DFT results

Formula; Case; Functional; Remark; Interaction energy ΔE_int at 0.9 Å [eV]; Interaction energy ΔE_int at 1 Å [eV]; Interaction energy ΔE_int at 1.1 Å [eV]; Interaction energy ΔE_int at 1.2 Å [eV]; Interaction energy ΔE_int at 1.3 Å [eV]; Interaction energy ΔE_int at 1.4 Å [eV]
isolated Xe⁰–Hg⁰ atom pair; lowest electronic state found, relative to the separate atoms; scalar-relativistic r²SCAN; not checked against measurements; 584.4; 371.8; 239.2; 156.3; 103.9; 70.18